First-principles data

crystal  symmetry  case  functional  remark  result
gas-phase reaction CF2CCHCCF → CFCCHCCF + F  -  -  a collision-limit estimate on CCSD(T)//PBE0-D3(BJ) with Lindemann falloff  not checked against measurements  log10 of an upper bound on the rate constant in s⁻¹ (300 °C, in 100 Pa of N2) -23.9
β-phase Ga2O3(010) with an amorphous SiO2 overlayer  -  Si atom (bonded to 4 O at 1.57 to 1.68 Å; 0.6 Å into the amorphous SiO2 from the interface) in a stack  HSE06 ΔSCF  atoms' shifts narrowly missed their lab check; one small model of the interface; the frozen core made Si's shifts 12% too large in test molecules  core-level Si 2p binding-energy shift (relative to the mean line inside the amorphous SiO2) -0.30 eV
monoclinic CuAl  C2/m, #12  site-exchange disorder, long-range order parameter 0.90, where 1 is ordered and 0 random  GGA-PBEsol  -  typical distance from Al to the nearest Al 2.82 Å; typical distance from Al to the nearest Cu 2.44 Å; typical distance from Cu to the nearest Cu 2.53 Å
nitrogen vacancy near the Al2O3/GaN(0001) interface  -  6.1 Å into the GaN from interface 2, the N face, (000-1), of GaN against Al2O3, at a site bonded to 4 Ga  TASK  one site in one model; not converged with the cell's size; the same calculation in HSE06 missed its lab check  effective correlation energy U (charge +2) -0.37 eV
Ti-site Pt in amorphous TiN  -  mean over sites  r2SCAN meta-GGA  not checked against measurements; a learned potential made the glass  substitution energy (against bulk Pt and bulk Ti) 3.23 eV
Na–Nb pair (neutral atoms, isolated)  -  lowest electronic state found, relative to the separate atoms  scalar-relativistic PBE0  not checked against measurements  interaction energy (1.8 Å apart) 3.882 eV; interaction energy (2 Å apart) 1.972 eV; interaction energy (2.2 Å apart) 0.699 eV; interaction energy (2.4 Å apart) -0.046 eV; interaction energy (2.6 Å apart) -0.453 eV
a-Si3N4 with 4.3 NH2/nm² and 4.3 NH/nm²  -  reaction Ru(tmm)(CO)3 → Ru(tmm)(CO)2* + CO (Ru(tmm)(CO)3 = tricarbonyl(trimethylenemethane)ruthenium) at a full inhibitor layer of butylamine (bound by BuNH2 → C4H11N*; 1.7 per nm²), 1.16 nm² cell  r2SCAN+rVV10  an unconfirmed saddle; one patch of a glass that a learned potential made; the reference layer relaxed to a lower form; the slab has a lower form  reacting Ru-N distance at the transition state 2.76 Å; reacting Ru-C distance at the transition state 2.57 Å
corundum-type gallium oxide  -  substitutional Nb on the Ga site  DD-RSH-CAM  -  distance from the Nb atom to its nearest neighbour, O (charge +2) 1.88 Å; displacement of the Nb atom from the lattice site (charge +2) 0.00 Å; distance from the Nb atom to its nearest neighbour, O (charge +1) 1.90 Å; displacement of the Nb atom from the lattice site (charge +1) 0.06 Å; distance from the Nb atom to its nearest neighbour, O (charge 0) 2.08 Å; displacement of the Nb atom from the lattice site (charge 0) 0.00 Å
P42/nmc Hf0.5Zr0.5O2 containing 6.25 cation% La, 3.12 cation% Ge and compensating vacancies on 1.56% of O sites  -  stress-free, one quasi-random Zr15Hf14La2GeO63 cell  HSE06 hybrid DFT  not checked against measurements  calculated band gap (counting any defect levels) 5.82 eV
Al(NMe2)3 adsorbed on bare Si(100), with buckled dimers (p(2×2))  -  coverage 0.85 per nm², intact  HSE06-D3//r2SCAN+rVV10  the same calculation in r2SCAN+rVV10 missed its lab check; counts from the monomer, though the vapour can be largely dimers  adsorption energy (negative if bound) -4.13 eV
amorphous SiO2 with 4.1 OH per nm²  -  C atom (in C12H33HfN4; bonded to 3 H and N; C-N 1.44 Å; one of 3 alike) of reacted Hf(NEtMe)4 (turned into C12H33HfN4 (with H from the slab, on O)), coverage 0.69 per nm²  r2SCAN ΔSCF on r2SCAN+rVV10 geometries  not checked against measurements; one small patch, and a learned potential made the glass; the surface is metastable, as it has a lower form; other products may be lower  core-level C 1s binding-energy shift (relative to C bonded to 3 H and N in gaseous Hf(NEtMe)4) -0.90 eV; initial-state part of the C 1s shift (relative to C bonded to 3 H and N in gaseous Hf(NEtMe)4) -0.23 eV; final-state (screening) part of the C 1s shift (relative to C bonded to 3 H and N in gaseous Hf(NEtMe)4) -0.67 eV
decomposition of surface-bound CH3CH2OH to surface-bound CH3CHOH and H on Mo(110) with 1.8 coadsorbed CH2CHCHCH2 per nm²  -  1.12 nm² cell  harmonic transition-state theory on RPBE//rev-vdW-DF2  -  log10 of the forward rate constant in s⁻¹ (200 °C) 5.7; log10 of the forward rate constant in s⁻¹ (300 °C) 6.9; log10 of the forward rate constant in s⁻¹ (400 °C) 7.8; log10 of the backward rate constant in s⁻¹ (300 °C, per site at unit coverages) 4.6
isolated Cu adatom on Ru(0001) with 25% Pt in the top layer  -  -  transition-state theory on r2SCAN+rVV10  not checked against measurements; the program warned about an electronic state; the added element's arrangement is assumed  rate per path of hopping in the easiest direction (25 °C) 1.1e+09 s⁻¹; rate per path of hopping in the easiest direction (100 °C) 5e+09 s⁻¹; rate per path of hopping in the easiest direction (250 °C) 2.7e+10 s⁻¹; rate per path of hopping in the easiest direction (400 °C) 7e+10 s⁻¹
amorphous multicomponent oxide with In, Ga and Zn cations in a mole ratio of 3:1:1  -  In atom (bonded to 5 O; 3.28 Å from the defect) at an O vacancy (charge +2; the missing O was bonded to 3 In; nearest metals In at 2.1 Å, In at 2.2 Å, In at 2.3 Å, In at 3.2 Å and In at 3.3 Å)  LAK on r2SCAN geometries  such values missed their lab check, which had only other elements; a learned potential made the glass  quadrupole coupling C_Q of ¹¹⁵In -142 MHz
single Rh atom on freestanding 1H-MoSe2 monolayer with an Se divacancy formed by removing the top and bottom Se atoms of one column  -  -  HSE06+rVV10 on r2SCAN+rVV10 geometries  the same calculation in r2SCAN+rVV10 missed its lab check  binding energy (at its deepest site, against the free atom, positive if bound) 4.38 eV; energy relative to an adatom on the pristine sheet (at its deepest site) -1.96 eV
W(110) + 0.9 F nm⁻² (terrace)  -  etch step *WF2 + *F → WF3(g) (the W is an adatom, and takes F from the terrace), 1.13 nm² cell  r2SCAN+rVV10  not checked against measurements  reaction energy (to the adsorbed products, before desorption) 0.06 eV
gaseous PtS2  -  name: platinum disulfide  r2SCAN-D4//ωB97X-D3(BJ)  not checked against measurements  vertical ionization energy 9.65 eV; vertical electron affinity 3.00 eV; adiabatic electron affinity 3.10 eV; anion vertical detachment energy 3.18 eV
the gas-phase dissociative electron attachment e⁻ + CH2FCH2F → CH2FCHF⁻ (as loosely held pieces) + H  -  parent molecule: 1,2-difluoroethane  CCSD(T)//ωB97X-D3(BJ)  not checked against measurements  thermochemical threshold energy at 0 K 2.03 eV
amorphous In-Zn oxide (In:Zn = 2:1)  -  O atom (bonded to 3 In at 2.01 to 2.14 Å), defect-free, quenched sample 2  HSE06 on r2SCAN geometries  such values missed their lab check; a learned potential made the glass  quadrupole coupling C_Q of ¹⁷O 5.64 MHz
CuI (bulk)  F-43m  etch reaction CuI(s) + 2 CO(g) → CuI(CO)2(g)  HSE06-D3(BJ)//r2SCAN+rVV10  only r2SCAN+rVV10 has a lab check's verdict  overall reaction energy per atom removed 0.70 eV
gaseous GaI3⁻  -  doublet, anion of: gallium triiodide  ωB97X-D3(BJ)  -  harmonic wavenumber (mode 1 of 6 in ascending order) 49 cm-1; harmonic wavenumber (mode 2 of 6 in ascending order) 49 cm-1; harmonic wavenumber (mode 3 of 6 in ascending order) 74 cm-1; harmonic wavenumber (mode 4 of 6 in ascending order) 180 cm-1; harmonic wavenumber (mode 5 of 6 in ascending order) 222 cm-1; harmonic wavenumber (mode 6 of 6 in ascending order) 222 cm-1
tetragonal zirconia  P42/nmc, #137  substitutional Ir on the Zr site  DD-RSH-CAM  -  emission width at 300 K (hole capture at charge -1) 0.68 eV
3C-SiC (space group F-43m) doped with 3.0×10²¹ cm⁻³ Sn occupying 6.25% of the Si sites  -  periodic array of neutral dopants, at the undoped r2SCAN lattice, no spin-orbit coupling  HSE06 on r2SCAN geometries  this method missed its lab check  calculated change in the band gap on doping (between the host-like band edges) 0.003 eV
GaAs  F-43m  in tension along [211], other stresses relaxed  r2SCAN meta-GGA  -  transverse strain (along [01-1], at 1% tensile strain) -0.3 %; transverse strain (along [01-1], at 2.5% tensile strain) -0.7 %; transverse strain (along [01-1], at 5% tensile strain) -1.2 %; transverse strain (along [01-1], at 7.5% tensile strain) -1.6 %; transverse strain (along [01-1], at 10% tensile strain) -1.9 %; transverse strain (along [01-1], at 12.5% tensile strain) -2.2 %